HSE06 hybrid DFT run on wurtzite GaN (P63mc), interstitial Ti, charge +3, spin 1/2, about Cs symmetry, nucleus: N with 1 Ti at 1.83 Å and 3 Ga at 1.98 to 2.05 Å, 1.83 Å from the atom with the most spin finished: isotropic ¹⁴N hfcc = -4.45 MHz, dipolar hyperfine coupling T of ¹⁴N (A∥ = A_iso + 2T) = 0.80 MHz, C_Q(¹⁴N) = -1.89 MHz, quadrupole asymmetry parameter = 0.56, Voronoi atomic spin population ρ = -0.029 electrons, atomic s spin population ρ_s (PAW sphere) = -0.002 electrons